Computed values

According to HSE06, an O vacancy with added F near the interface of amorphous SiO2 on β-Ga2O3(-201) (1.0 Å into the β-Ga2O3 from interface 1) (remark: one site in one model; this method missed its lab check) has a Fermi contact coupling of 69Ga at the atom carrying the most spin, charge state 0 of 5914.2 MHz.
According to HSE06, missing O atom with 2 H atoms added, near the boundary of amorphous HfO2 on amorphous InGa3Zn2O8 (distance from interface 1 into the amorphous InGa3Zn2O8: 0.7 Å) (remark: one site in one model; the passivant doesn't stay bonded at the defect; this method missed its lab check) has a Fermi contact coupling of 69Ga at the atom carrying the most spin, charge state +3 of 1605.5 MHz.
At the HSE06 level, substitutional Ga on an As site near the Al2O3/GaAs(001) interface with As-terminated GaAs (1.5 Å into the GaAs from interface 2, the lower As-terminated (001) face of GaAs against Al2O3, at a site bonded to 1 Al + 1 As + 2 Ga) (remark: one site in one model; this method missed its lab check) shows a Fermi contact coupling of 69Ga at the atom carrying the most spin, charge state +1 of -130.4 MHz.
According to HSE06, a V_N–H complex near the Si3N4/polar GaN interface (3.9 Å deep in GaN, interface 1, Ga-face (0001) GaN/Si3N4) (remark: one site in one model; this method missed its lab check) has a Fermi contact coupling of 69Ga at the atom carrying the most spin, charge state +1 of 713.6 MHz.